Computed values

At the rev-vdW-DF2 level, inward diffusion of Si at the Ru(10-11) surface (1.5 Si atoms/nm², from its most stable site on the surface to that 2.15 to 4.3 Å deep) (remark: not checked against measurements; the saddle leads to a state with a displaced host atom) shows a pre-exponential factor at 300 °C of 2.7e+12 s⁻¹.